DFT results

Task: estimate the harmonic transition-state theory on optB88-vdW//rev-vdW-DF2 result for scission of surface-bound Al(CH2CHCH2)I2 into surface-bound AlI2 and CH2CHCH2 on the Al/Co termination of CoAl(110) (remark: the same calculation in rev-vdW-DF2 missed its lab check on barriers; a bond is so stretched that an adsorbate may be little more than its pieces; only an estimate, as no saddle converged).
Answer: log10(k_rev/s⁻¹) at 300 °C, per site at unit coverages 3.2

Task: estimate the harmonic transition-state theory on RPBE//rev-vdW-DF2 result for the dissociation of adsorbed CH3OH into adsorbed CH2OH and H on Mo(110) with 1.7 preadsorbed ethylbenzene molecules per nm² (1.75 nm² cell, PhEt: ethylbenzene) (remark: the search may have missed a lower arrangement of the layer).
Answer: log10(k_rev/s⁻¹) at 300 °C, per site at unit coverages 2.4

Q: What does harmonic transition-state theory on RPBE//rev-vdW-DF2 give for the decomposition of chemisorbed or physisorbed Al(C2H5)3F to surface-bound Al(C2H5)3 and F on Al/Rh-terminated RhAl(110)?
A: The log10(k_rev/s⁻¹) at 300 °C, per site at unit coverages is 8.2.

Task: estimate the harmonic transition-state theory on RPBE//rev-vdW-DF2 result for the reaction TiF4* + Si* → TiF3* + SiF* on Si-terminated C54-TiSi2(111) (remark: the saddle is only one stage's, and another may be higher; DFT didn't follow the whole path).
Answer: log10(k_rev/s⁻¹) at 300 °C, per site at unit coverages 7.4

Task: estimate the harmonic transition-state theory on optB88-vdW//rev-vdW-DF2 result for the reaction CN* → C* + N* on Si-terminated CoSi2(111) precovered with 16.1 Si per nm² (supercell area of 1.12 nm²) (remark: the same calculation in rev-vdW-DF2 missed its lab check on clean surfaces' barriers; the surface itself rearranges; the saddle has no imaginary mode on a rigid slab; the products may have a lower form, or attract).
Answer: log10(k_rev/s⁻¹) at 300 °C, per site at unit coverages 7.7

Task: estimate the harmonic transition-state theory on RPBE//rev-vdW-DF2 result for splitting of chemisorbed CH3Cl into adsorbed CH3 and a chlorine adatom on Si-terminated TaSi2(10-12) (remark: a structure isn't fully relaxed).
Answer: log10(k_rev/s⁻¹) at 300 °C, per site at unit coverages -6.4 and base-10 logarithm of the reactive sticking coefficient at 300 °C -10.8

Task: estimate the harmonic transition-state theory on r²SCAN+rVV10//rev-vdW-DF2 result for scission of surface-bound SiCl2SiCl3 into surface-bound SiCl3 and SiCl2 on the Co/Si termination of CoSi(100) (remark: the same calculation in rev-vdW-DF2 missed its lab check on barriers; the saddle has no imaginary mode on a rigid slab; the barrier may be far too high, as the path may not begin at the reactant's lowest pose; the slab's lower magnetic state isn't used).
Answer: log10(k_rev/s⁻¹) at 300 °C, per site at unit coverages 5.3

Task: estimate the harmonic transition-state theory on rev-vdW-DF2 result for the reaction of adsorbed H2O with adsorbed O to form 2 adsorbed OH on silicon-terminated Mo3Si(110) (remark: this method missed its lab check on barriers).
Answer: log10(k_rev/s⁻¹) at 300 °C, per site at unit coverages 9.1

Q: What does harmonic transition-state theory on RPBE//rev-vdW-DF2 give for the reaction RuO(acac)* → Ru(acac)* + O* on Ru(10-11) (acac: acetylacetonate) (remark: close to its periodic image, so may depend on the cell's size)?
A: The log10(k_rev/s⁻¹) at 300 °C, per site at unit coverages is 7.0.

Task: estimate the harmonic transition-state theory on RPBE//rev-vdW-DF2 result for cyclo[CH(SiI)CHCHCHCH]* → C5H5* + SiI* on the Si-terminated IrSi(011) surface (b < a < c) (remark: an adsorbate has partly split; no saddle, as the path falls straight to the products; further bonds break past the saddle).
Answer: log10(k_rev/s⁻¹) at 300 °C, per site at unit coverages 12.0

Task: estimate the harmonic transition-state theory on rev-vdW-DF2 result for the reaction Al(CH3)3* + RuF5* → Al(CH3)3F* + RuF4* on the Al-terminated RuAl(100) surface (remark: this method missed its lab check on barriers; DFT didn't follow the whole path).
Answer: log10(k_rev/s⁻¹) at 300 °C, per site at unit coverages -5.8

Q: What does harmonic transition-state theory on RPBE//rev-vdW-DF2 give for the reaction Ti(N(CH3)2)2(Cp)* → Ti(N(CH3)2)2* + (Cp)* on Al-terminated γ-TiAl(110) (remark: may include the slab's own magnetism; the saddle has no imaginary mode on a rigid slab; DFT didn't follow the whole path)?
A: The log10(k_rev/s⁻¹) at 300 °C, per site at unit coverages is 3.7.